{"compound": "dzharkenite (FeSe2)", "method": "DFT (r2SCAN)", "electron density of states mass [m_e]": 0.33, "effective density of conduction states at 300 K [per cm³]": 4.9e+18, "distance to the next conduction band [eV]": 0.93, "hole mass [m_e]": 6.5, "hole density of states mass [m_e]": 19, "effective density of valence states at 300 K [per cm³]": 2.1e+21}
{"compound": "NaGeCl3", "space_group": "P2_1/c", "method": "r²SCAN+rVV10", "energy above hull [meV/atom]": 28, "cohesive energy [eV/atom]": 3.23, "density [g/cm³]": 2.46}